B2CGa3Ni9 (space group P-3m1) by PBEsol (remark: doubtful: the cell and its end members may not have kept one structure) -> mixing energy relative to Ni3GaC and Ni3GaB in the Pm-3m structure -1.099 meV per atom
Ni9Ga3BC2 (space group P-3m1) by PBEsol (remark: doubtful: the cell and its end members may not have kept one structure) -> mixing energy relative to Ni3GaC and Ni3GaB in the Pm-3m structure -1.607 meV per atom